Calculated properties

crystal & symmetry & case & method & remark & result \\
\hline
Nb monomer at an A step (square microfacet) on Pt(111) & - & - & transition-state theory on r2SCAN+rVV10 with PBEsol's prefactor & this method missed its lab check on barriers; the adatom is metastable, as it's lower once it enters or rearranges the surface; the slab's magnetism may be an artefact & rate per path of hopping on the terrace (25 °C) 4.4e+10 s⁻¹; rate per path of hopping on the terrace (100 °C) 1.1e+11 s⁻¹ \\
hydroxylated hexagonal La2O3(0001), with 10.0 OH per nm² & - & surface O atom (bonded to 3 La, and to Zr of the adsorbate; 0.9 Å below the adsorbate-free surface's top heavy atom) beside the adsorbed product of the step O-H* + ZrCl4 → O-ZrCl3* + HCl, coverage 0.83 per nm² & r2SCAN ΔSCF on r2SCAN+rVV10 geometries & its lab check passed, but had no case like this; one of several forms of this termination; the surface is metastable, as it has a lower form; the substrate's O line converged slowly; the product may have lower forms & initial-state part of the O 1s shift (relative to the substrate's own line) 0.81 eV \\
4H-SiC & P6$_3$mc & complex of a P-on-Si substitution and a Mg-on-Si substitution (P$_{\mathrm{Si}}$–Mg$_{\mathrm{Si}}$), 4H polytype, charge -1, C1 symmetry, local vibrational mode: the highest of 2, mostly of atoms other than the defect's P & r2SCAN meta-GGA & may lie within the host's longitudinal optical band & harmonic wavenumber 971 cm-1 \\
Ga interstitial near the amorphous Al$_2$O$_3$/amorphous InGaZn$_4$O$_7$ interface & - & host a-Al$_2$O$_3$, depth from interface 2: 4.6 Å, bonded neighbors: 4 O at q = +3, 1 O at q = +1 & r2SCAN meta-GGA & one site in one model; one charge is only metastable; the same calculation in HSE06 missed its lab check & transition level above valence band of amorphous InGaZn4O7 (+2/+1) 1.59 eV \\
OH-terminated α-cristobalite SiO$_2$(101) with 4.9 single Si-OH groups per nm² & - & band of the Hf-O stretch of OH bonded to Hf (mixed with the motion of the slab's own bonds; one mode per cell) at the reacting site after the step O-HfBr3* + H2O → O-HfBr2(OH)* + HBr (earlier: HfBr4 binds at O-H and loses Br as HBr), cell area 1.6 nm² & r2SCAN+rVV10 & such values missed their lab check in r2SCAN+rVV10; the product may have lower forms; less sure, as it couples to atoms that were held & harmonic wavenumber 738 cm-1; harmonic wavenumber with D in place of H 706 cm-1 \\
diamond cubic Si & Fd-3m & Se on Si's site next to interstitial O, charge +1, spin 1/2, about Cs symmetry, nucleus: Si with 3 Si at 2.33 to 2.35 Å and 1 Se at 2.59 Å, with the most spin, mean of 2 alike & PBEsol on HSE06 geometries & probably depends on the cell's size; the isotropic part lacks core polarization & isotropic ²⁹Si hyperfine coupling a -35.0 MHz; axial ²⁹Si hyperfine coupling b (A∥ = a + 2b) -13.8 MHz \\
MgZnO$_2$ (Pmc21) with 6.25% of the Mg sites occupied by Sn (1.3×10²¹ cm⁻³) & - & ordered alloy, periodic dopants in charge state q = 0, undoped lattice parameters from r2SCAN, w/o SOC & LAK on r2SCAN geometries & not checked against measurements & band velocity relative to the undoped band's (corrected for the array's band folding, conduction band, at the level that one electron per dopant would reach) 0.84; spectral weight kept by the unfolded band (conduction band, at the level that one electron per dopant would reach) 74 %; share of the band on Sn (conduction band, at the level that one electron per dopant would reach) 6.6 %; share of the band on the replaced atom before doping (conduction band, at the level that one electron per dopant would reach) 0.6 % \\
clean Ru(0001) & - & band of the rock of CH2 bonded to C and Zn (one mode per cell) at the reacting site after the step ZnEt2 → ZnEt* + Et*, cell area 1.0 nm² & r2SCAN+rVV10 & not checked against measurements; the product may have lower forms & infrared intensity (per cell, field normal to the surface) 0.0 km/mol \\
TaN & P-6m2 & interstitial Cl diffusion, equilibrium configuration Cl replacing N (host N ejected), highest transition state on the [001] path, Cl with 3 N and 6 Ta nearest neighbours & r2SCAN meta-GGA & - & vibrational energy ħω of Cl in the fixed host (lower of two modes across the path) 67 meV; vibrational energy ħω of Cl in the fixed host (higher of two modes across the path) 68 meV \\
the reaction Rh(hfac)(CO)2* → Rh(hfac)(CO)* + CO* on Rh(111) precovered with 11.4 Al per nm² & - & 1.57 nm² cell, hfac: hexafluoroacetylacetonate & RPBE//rev-vdW-DF2 & the layer has a lower arrangement that the search missed; the surface itself rearranges; the search may have missed a lower arrangement of the layer; it binds differently on the clean surface & energy of the transition state less that on the clean surface, both relative to the gas -2.55 eV \\
acac loss from adsorbed Ir(C$_2$H$_4$)$_2$(acac), giving Ir(C$_2$H$_4$)$_2$* + acac*, on Ir(100) & - & acac: acetylacetonate & harmonic transition-state theory on optB88-vdW//rev-vdW-DF2 & the same calculation in rev-vdW-DF2 missed its lab check on barriers; it probably has a faster way to split; DFT didn't follow the whole path & log10 of the forward rate constant in s⁻¹ (200 °C) 10.9; log10 of the forward rate constant in s⁻¹ (300 °C) 11.3; log10 of the forward rate constant in s⁻¹ (400 °C) 11.7; log10 of the reaction probability per collision from the gas (300 °C) 0.0 \\
bare C54-TiSi2(001) & - & surface Si atom (bonded to 4 Ti, and to Hf of the adsorbate; 0.1 Å above the adsorbate-free surface's top heavy atom) beside intact adsorbed HfCp(NMe2)3, coverage 0.64 per nm² & r2SCAN+rVV10 & the thin slab distorts; the surface is metastable, as it has a lower form; partly dissociated, with a bond stretched by over 18%; at best metastable, as a reacted form is lower & shortest bond length Si-Ti 2.62 Å; longest bond length Si-Ti 2.80 Å; bond length Si-Hf (to the adsorbate) 2.99 Å \\